SrCuZnGaS₄ (I4̄, #82); r²SCAN; net magnetic moment: 0.00 μB/atom
Ag₄F₃ (P3̄m1, #164); r2SCAN+rVV10; net magnetic moment: 0.00 μB/atom
Ba₂WP₃ (C2/m, #12); r²SCAN; net magnetic moment: 0.00 μB/atom
KMg₃ScSb₄O₁₅ (P3̄, #147); r²SCAN; net magnetic moment: 0.00 μB/atom
RaBa₁₄Bi₆In₆UO₄₂ (R3̄, #148); r2SCANh; net magnetic moment: 0.00 μB/atom
AcRhSi₃ (I4mm, #107); r²SCAN; net magnetic moment: 0.00 μB/atom
ThVN3 (Pm-3m); r²SCAN; net magnetic moment: 0.00 μB/atom
ZrSiO (P4/nmm); PBEsol; net magnetic moment: 0.00 μB/atom
lithium azide (LiN₃) (C2/m, #12); r²SCAN; net magnetic moment: 0.00 μB/atom
Hf3Ti (P-6m2); r²SCAN; net magnetic moment: 0.00 μB/atom
Ca₃ZnO₄ (P6₃mc, #186); r²SCAN; net magnetic moment: 0.00 μB/atom
K3Cu3As2S6 (R32); HSE06; net magnetic moment: 0.00 μB/atom
Hg4Hf5N4 (P-6m2); r²SCAN; net magnetic moment: 0.00 μB/atom
Pb₃Te₄ (R3̄m, #166); r2SCAN+rVV10; net magnetic moment: 0.00 μB/atom
Pt2NiAl (P4/mmm); r²SCAN; net magnetic moment: 0.21 μB/atom
Y₂HfS₅ (Pnma, #62); r²SCAN; net magnetic moment: 0.00 μB/atom